Computed values

At the DFT-r2SCAN level, Na$_{4}$CuAuP$_{2}$ (C2/m) shows an avg. Bader charge (Na) of 0.82 e, an avg. Bader charge (Cu) of -0.02 e, an avg. Bader charge (Au) of -0.69 e and an avg. Bader charge (P) of -1.28 e.
At the r²SCAN+rVV10 level, K$_{4}$AuOCl (Cmcm) shows an avg. Bader charge (K) of 0.80 e, an avg. Bader charge (Au) of -0.82 e, an avg. Bader charge (O) of -1.48 e and an avg. Bader charge (Cl) of -0.88 e.
According to r²SCAN+U+rVV10, CuSbF$_{5}$ (C2/c) has an avg. Bader charge (Cu) of 1.47 e, an avg. Bader charge (Sb) of 2.26 e and an avg. Bader charge (F) of -0.75 e.
According to DFT-r2SCAN, ordered Ba0.5Ca0.5O (Pnma) has an avg. Bader charge (Ba) of 1.48 e, an avg. Bader charge (Ca) of 1.50 e and an avg. Bader charge (O) of -1.49 e.
According to r²SCAN+rVV10, AuTe2Br (Cm, no. 8) has an avg. Bader charge (Au) of -0.19 e, an avg. Bader charge (Te) of 0.36 e and an avg. Bader charge (Br) of -0.53 e.
According to r²SCAN+rVV10, RbCeCdS$_{3}$ (Cmcm) has an avg. Bader charge (Rb) of 0.84 e, an avg. Bader charge (Ce) of 1.87 e, an avg. Bader charge (Cd) of 0.77 e and an avg. Bader charge (S) of -1.16 e.
At the r²SCAN+rVV10 level, KHgCdCl$_{5}$ (C2/c) shows an avg. Bader charge (K) of 0.88 e, an avg. Bader charge (Hg) of 0.89 e, an avg. Bader charge (Cd) of 1.23 e and an avg. Bader charge (Cl) of -0.60 e.
According to DFT-r2SCAN, CrN (chromium(III) nitride) (P6$_{3}$/mmc) has an avg. Bader charge (Cr) of 1.56 e and an avg. Bader charge (N) of -1.56 e.
At the DFT-r2SCAN level, ThS (Fm-3m) shows an avg. Bader charge (Th) of 1.74 e and an avg. Bader charge (S) of -1.74 e.
At the DFT-r2SCAN level, LaMgSi$_{3}$ (Cmcm) shows an avg. Bader charge (La) of 1.37 e, an avg. Bader charge (Mg) of 1.59 e and an avg. Bader charge (Si) of -0.98 e.
According to r²SCAN+rVV10, PbGa$_{2}$HfCl$_{8}$ (P2/m) has an avg. Bader charge (Pb) of 1.36 e, an avg. Bader charge (Ga) of 0.77 e, an avg. Bader charge (Hf) of 2.48 e and an avg. Bader charge (Cl) of -0.67 e.
At the DFT-r2SCAN level, NaCoNp$_{2}$S$_{4}$ (Cmcm) shows an avg. Bader charge (Na) of 0.90 e, an avg. Bader charge (Co) of 0.57 e, an avg. Bader charge (Np) of 1.81 e and an avg. Bader charge (S) of -1.27 e.
According to r²SCAN+rVV10, C$_{18}$H$_{14}$Cl$_{2}$N$_{2}$Zn (P$\bar{1}$) has an avg. Bader charge (N) of -1.35 e, an avg. Bader charge (H) of 0.09 e, an avg. Bader charge (Zn) of 1.19 e, an avg. Bader charge (C) of 0.09 e and an avg. Bader charge (Cl) of -0.69 e.
At the DFT-r2SCAN level, Hf$_{2}$ZrSi$_{2}$ (P4/mbm) shows an avg. Bader charge (Hf) of 1.18 e, an avg. Bader charge (Zr) of 1.02 e and an avg. Bader charge (Si) of -1.70 e.
According to DFT-r2SCAN, TaMnRuGa (F-43m) has an avg. Bader charge (Ta) of 0.95 e, an avg. Bader charge (Mn) of 0.24 e, an avg. Bader charge (Ru) of -1.17 e and an avg. Bader charge (Ga) of -0.02 e.
According to DFT-r2SCAN, Au$_{3}$Sn$_{2}$Sb (C2/c) has an avg. Bader charge (Au) of -0.65 e, an avg. Bader charge (Sn) of 0.73 e and an avg. Bader charge (Sb) of 0.49 e.
At the DFT-r2SCAN level, Hf$_{3}$VP$_{4}$ (P3m1) shows an avg. Bader charge (Hf) of 1.78 e, an avg. Bader charge (V) of 1.22 e and an avg. Bader charge (P) of -1.64 e.
According to DFT-r2SCAN, Ca6Ag5Sb (Immm) has an avg. Bader charge (Ca) of 1.35 e, an avg. Bader charge (Ag) of -1.26 e and an avg. Bader charge (Sb) of -1.81 e.
According to DFT-r2SCAN, Ba$_{4}$AgAu$_{3}$ (Pmm2) has an avg. Bader charge (Ba) of 1.18 e, an avg. Bader charge (Ag) of -0.97 e and an avg. Bader charge (Au) of -1.26 e.
At the DFT-r2SCAN level, Sr4GeSi (R-3m) shows an avg. Bader charge (Sr) of 1.30 e, an avg. Bader charge (Ge) of -2.59 e and an avg. Bader charge (Si) of -2.61 e.
At the DFT-r2SCAN level, SrCaZn$_{2}$As$_{3}$ (C2/m) shows an avg. Bader charge (Sr) of 1.43 e, an avg. Bader charge (Ca) of 1.43 e, an avg. Bader charge (Zn) of 0.49 e and an avg. Bader charge (As) of -1.28 e.
According to DFT-r2SCAN, Na$_{5}$CuF$_{8}$ (Cmmm) has an avg. Bader charge (Na) of 0.90 e, an avg. Bader charge (Cu) of 1.72 e and an avg. Bader charge (F) of -0.78 e.
According to r²SCAN+rVV10, MnSbO$_{2}$At (P2$_{1}$/m) has an avg. Bader charge (Mn) of 1.37 e, an avg. Bader charge (Sb) of 1.84 e, an avg. Bader charge (O) of -1.34 e and an avg. Bader charge (At) of -0.53 e.
At the DFT-r2SCAN level, Gd$_{2}$MoO$_{6}$ (C2/c) shows an avg. Bader charge (Gd) of 2.20 e, an avg. Bader charge (Mo) of 2.80 e and an avg. Bader charge (O) of -1.20 e.